First-principles data

compound & symmetry & system & method & remark & result & lab value \\
\hline
Cs₂AcLaTeS₃ & Pm, No. 6 & - & PBEsol & without LO-TO splitting & top zone-centre optical mode 225 cm^-1 & - \\
NaLiSn₂Cl₆ & R3, No. 146 & - & MS0 & - & average volume per atom 27.5 A^3/atom & - \\
Pb2O3 & P21/c & +3% uniaxial strain along [100] & AM05 & - & theoretical smallest direct gap 1.258 eV & - \\
Cd₃ZnSeTe₃ & R3m, No. 160 & ε_biax = -2.25% in the (101̄0) plane & PBEsol & without LO-TO splitting & top zone-centre optical mode 220 cm^-1 & - \\
Hf3TaCN3 & P4/mmm & - & LDA & - & formation energy per atom -1.80 eV per atom & - \\
ZnTiTeO6 & P312 & - & r2SCAN & - & formation energy per atom -1.90 eV per atom & - \\
Ca₃La₂ & R3̄m, No. 166 & at a pressure of 8 GPa & HISS & - & theoretical energy band gap 0.00 eV & - \\
TaVNi₆ & Cmmm, No. 65 & - & r2SCAN & - & distance from vanadium to the furthest atom in its first coordination sphere 2.523 Å & - \\
Pb₄CdS₃Se₂ & I4mm, No. 107 & - & HSE06 & - & average volume per atom 26.7 A^3/atom & - \\
GeC₃ & Imm2, No. 44 & - & GFN1-xTB (tight binding) & - & ΔE_mix vs. P63/mmc Ge and P63/mmc C 1005 meV atom⁻¹ & - \\
Ga₂SbSe & R3̄m, No. 166 & - & r2SCAN & - & mean density of states in a window of roughly ±0.2 eV centred on EF 0.329 states/eV per atom; mean Fermi speed 10.21 10⁵ m/s & - \\
chalcopyrite MgGeP₂ & - & shear strain of +2.25% between the [100] and [001] directions & HSE06 & - & theoretical smallest direct gap 2.074 eV; energy relative to the unstrained structure 1.764 meV atom⁻¹; τ_shear 1.139 GPa & unstrained MgGeP2 (sphalerite, F-43m): band gap = 2.0 eV \\
InGa₄BAs₆ & P3m1, No. 156 & - & r2SCAN0 & - & theoretical smallest direct gap 0.996 eV & - \\
YAgS₂ & P4̄2₁m, No. 113 & - & LDA & - & formation energy per atom -1.47 eV per atom & - \\
Sb2Se2BrCl & Pm & - & HSE06+D3 & - & largest normal-mode wavenumber at the simulation cell's Brillouin-zone center 226.1 cm^-1; mixing energy relative to SbSeCl and SbSeBr in the P3m1 structure 0.701 meV atom⁻¹ & - \\
ZrHf₂NbN₄ & P4/mmm, No. 123 & - & PBEsol+DMFT & - & highest long-lived on-site d-electron moment in the paramagnetic (PM) phase 0.128 μB; largest instantaneous d-shell moment m_inst 1.607 μB; effective mass enhancement 1.061 & - \\
Ti₃Mo₃PtAl & R3, No. 146 & - & TM & - & mean density of states in a window of roughly ±0.2 eV centred on EF 0.928 states/eV per atom & - \\
LuCu₂O₄ & I4₁/a, No. 88 & - & PBEsol & - & average volume per atom 10.4 A^3/atom & - \\
K2HfF4BrCl & Cm & - & r2SCAN & - & low-frequency dielectric constant 6.8 & - \\
MgTe & P4₂/mnm, No. 136 & at a pressure of 1 GPa & optB88-vdW & - & theoretical energy band gap 2.18 eV & MgTe (phase not stated) at ambient pressure: band gap = 3.49 eV \\
Zn₂Si₂Sb₃As & C2, No. 5 & - & LDA & - & mixing energy relative to ZnSiAs₂ and ZnSiSb₂ in the I4̄2d structure 13.49 meV atom⁻¹ & - \\
Sc₂MnAuC & P4/mmm, No. 123 & - & PBEsol+DMFT & not the ground state & highest long-lived on-site d-electron moment in the paramagnetic (PM) phase 2.741 μB; largest instantaneous d-shell moment m_inst 3.098 μB & - \\
Zn₂SSe & P4̄m2, No. 115 & ε_biax = +2.4% in the (001) plane & PBEsol & - & energy relative to the unstrained structure 6.070 meV atom⁻¹; average in-plane stress (tensile positive) 1.915 GPa & - \\
LaLu2Cu & P4mm & - & HSE12s & - & average volume per atom 28.2 A^3/atom & - \\